r²SCAN with spin–orbit coupling gives C16H28Mg3N2O24 [P-1, No. 2] a r2SCAN band gap with spin-orbit coupling of 3.42 eV.
DFT (r2SCAN) gives KPmO2 [R-3m] a m_e* of 0.70 m_e.
DFT (r2SCAN) gives InNiLa [P-62m, No. 189] a Bader partial charge averaged over La sites of 1.30 e, a Bader partial charge averaged over Ni sites of -0.95 e and a Bader partial charge averaged over In sites of -0.35 e.
DFT (r2SCAN) gives Hf5Al11 [P4mm] a (ρλ)_max (worst transport axis) of 63.3 ×10⁻¹⁶ Ω m².
DFT (r2SCAN) predicts that α-hafnium tungstate has a m_e* of 3.80 m_e.
DFT (r2SCAN) predicts that ordered Hf0.5Zr4.5In [P4/mmm, No. 123] has a lightness (L*) of 80, a CIELAB a* of 1, a colour coordinate b* of 3 and a CIE 1976 a,b chroma of 3.
DFT (r2SCAN) gives CdHgCaF6 [P4_2nm, No. 102] a hole effective mass in the ab plane of 2.6 m_e and a hole effective mass along c of 18 m_e.
DFT (r2SCAN) predicts that Sn3Sc10Te3 [P-62m, No. 189] has a (ρλ)_max (worst transport axis) of 49.1 ×10⁻¹⁶ Ω m² and a spin polarisation of the current of 61 %.
r²SCAN+U gives Zn2MnP2O8 [P-1, No. 2] an elastic modulus c11 of 183 GPa, an elastic modulus c12 of 79.1 GPa, an elastic modulus c13 of 63.8 GPa, an elastic modulus c22 of 108 GPa, an elastic modulus c23 of 69.0 GPa and an elastic modulus c33 of 137 GPa.
r²SCAN+rVV10 shifted to the HSE06 gap predicts that InMnCuTe3 [Cm, No. 8] has a calculated absorption threshold measured from the band-gap energy of 0.08 eV, a lowest photon energy with direct absorption coefficient α_dir ≥ 10 μm⁻¹ of 2.00 eV, a direct absorption coefficient at 589 nm of 12 per μm and an ideal solar conversion efficiency of a 0.5 micron thick PV cell without phonon-assisted absorption of 28.9 %.
hybrid DFT (HSE06) gives CoCl3F4 [P-1, No. 2] a calculated smallest direct gap of 0.59 eV.
r²SCAN+U+rVV10 predicts that CoPbK2Cl6 [P-1, No. 2] has an average volume per atom of 27 Å³ per atom.
DFT (r2SCAN) predicts that KYNb6F18 [R3] has a ΔE_f of -3.2 eV atom⁻¹.
r²SCAN+rVV10 gives Ag3BaTe3 [P6_3/m, No. 176] an imaginary dielectric function ε_2 (interband only) at 0.5 eV of 11, an imaginary dielectric function ε_2 (interband only) at 0.75 eV of 11, an imaginary dielectric function ε_2 (interband only) at 1 eV of 6.1, an imaginary dielectric function ε_2 (interband only) at 1.25 eV of 4.9, an imaginary dielectric function ε_2 (interband only) at 1.5 eV of 3.7 and an imaginary dielectric function ε_2 (interband only) at 2 eV of 0.30.
DFT (r2SCAN) gives InPt4Sr2As3 [P-4m2, No. 115] an unscreened Drude plasma energy of 4.17 eV, a lowest principal unscreened plasma frequency of 3.06 eV, a position of the lowest plasmon resonance of 13.71 eV, a −Re(ε)/Im(ε) at a wavelength of 633 nm of 0.21, a solar absorptance α_s (opaque) of 44 % and a light transmittance τ_v of a 10 nm layer of 39 %.
DFT (r2SCAN) predicts that Al5Ag3Ca2 [P-4m2, No. 115] has an average Bader volume of Ca of 14.7 Å^3, an average Bader volume of Ag of 26.4 Å^3 and an average Bader volume of Al of 19.9 Å^3.
DFT (r2SCAN) predicts that Na2SnB2O6 [R-3, No. 148] has an electric field gradient V_zz at B of 2.80 ×10²¹ V/m², a (V_xx − V_yy)/V_zz at the B site of 0.00, a magnitude of the B quadrupole coupling constant of 2.75 MHz, a frequency of the uppermost B NQR line of 1.37 MHz, an electric field gradient V_zz at O of -8.10 ×10²¹ V/m² and a (V_xx − V_yy)/V_zz at the O site of 0.96.
DFT (r2SCAN) predicts that CoTaTi [Fmmm, No. 69] has a N(E_F) with SOC of 0.87 per eV per atom and a spin-orbit-corrected cohesive energy E_coh of 5.77 eV atom⁻¹.
r²SCAN+U gives NiMgNa2F6 [P2_1/c, No. 14] a Ni 3d PDOS per atom integrated over occupied states of 8.1, a VBM-referenced center of mass of the occupied Ni 3d partial DOS of -1.38 eV, a F 2p PDOS per atom integrated over occupied states of 5.8 and a VBM-referenced center of mass of the occupied F 2p partial DOS of -2.61 eV.
r²SCAN+rVV10 predicts that Zr3LiSe6 [P-3m1, No. 164] has a real part ε_1 of the complex permittivity for 633 nm light of 15 and an imaginary part of the relative permittivity at 633 nm of 10.
r²SCAN+rVV10 predicts that C15H11I2MnN3 [C2/c, No. 15] has an electric field gradient V_zz at Mn of 4.79 ×10²¹ V/m², a (V_xx − V_yy)/V_zz at the Mn site of 0.45, a magnitude of the Mn quadrupole coupling constant of 38.2 MHz, a frequency of the uppermost Mn NQR line of 11.1 MHz, an electric field gradient V_zz at I of 20.3 ×10²¹ V/m² and a (V_xx − V_yy)/V_zz at the I site of 0.24.
DFT (r2SCAN) predicts that OsZrGe [P-62m, No. 189] has a minimum Os–Ge interatomic distance of 2.52 angstrom and a minimum Zr–Ge interatomic distance of 2.78 angstrom.
DFT (r2SCAN) gives MoW4V4 [I4/mmm, No. 139] an electric field gradient V_zz at V of -0.23 ×10²¹ V/m², a (V_xx − V_yy)/V_zz at the V site of 1, a magnitude of the V quadrupole coupling constant of 0.294 MHz, a frequency of the uppermost V NQR line of 0.056 MHz, an electric field gradient V_zz at W of -3.40 ×10²¹ V/m² and a (V_xx − V_yy)/V_zz at the W site of 0.46.
DFT (r2SCAN) gives V2InYO8 [I-4m2, No. 119] an average Bader volume of Y of 11.7 Å^3, an average Bader volume of In of 11.3 Å^3, an average Bader volume of V of 7.4 Å^3 and an average Bader volume of O of 14.4 Å^3.
DFT (r2SCAN) gives ZrPdIn5 [P4/mmm] an average Bader volume of Zr of 17.7 Å^3, an average Bader volume of Pd of 20.6 Å^3 and an average Bader volume of In of 23.4 Å^3.
DFT (r2SCAN) predicts that Sm4O4Se3 [Amm2, No. 38] has a B_0 of 92 GPa.
r²SCAN+rVV10 predicts that the 119Sn Mössbauer spectrum of tin sesquiselenide [R-3c, No. 167] has a Sn Mössbauer isomer shift with respect to CaSnO3 or SnO2 of 2.69 mm/s, a Mössbauer quadrupole splitting of tin of -0.11 mm/s, an electric field gradient V_zz at Sn of 1.35 ×10²¹ V/m² and a (V_xx − V_yy)/V_zz at the Sn site of 0.00.
r²SCAN+rVV10 gives Ac2GeCl2 [P-3m1, No. 164] a minimum Ac–Cl interatomic distance of 3.07 angstrom and a minimum Ac–Ge interatomic distance of 3.22 angstrom.
r²SCAN with spin–orbit coupling predicts that Ag5BiTe4 [Pmmn] has a spin-splitting energy ΔE (VB) of 0.00 meV, a VB spin-splitting coefficient α of 0.00 eV Å, a conduction-band spin splitting of 0.00 meV and a conduction-band spin-splitting constant α of 0.00 eV Å.
r²SCAN+U gives Ti2LaBaO5 [P4/mmm, No. 123] (remark: metallic, and in good metals electrons carry most of the heat) an electronic thermal conductivity at room temperature from the Wiedemann–Franz law (r2SCAN) of 14 W/(m K), a Pugh's ratio B/G of 1.90, a longitudinal sound velocity of 6.54 km s⁻¹, a transverse wave speed c_T of 3.64 km s⁻¹, a mean acoustic wave velocity of 4.05 km s⁻¹, a Debye temperature (Θ_D) of 505 K and a minimum lattice thermal conductivity of 1.3 W/(m K).
DFT (r2SCAN) predicts that GaTiNi2 [P6_3/mmc, No. 194] has a density of electronic states at ε_F of 0.64 per eV per atom.
DFT (r2SCAN) predicts that Pd7Sc3Si4 [C2/m, No. 12] has a real part ε_1 of the complex permittivity for 633 nm light of 1.7 and an imaginary part of the relative permittivity at 633 nm of 20.